Calculations on Mg2Pb in Fm-3m (+1.5% biaxial strain in the (001) plane, other dimensions held) with PBEsol yield a strain energy E_s of 3.625 meV/atom and a mean in-plane stress σ_∥ (positive = tensile) of 1.310 GPa.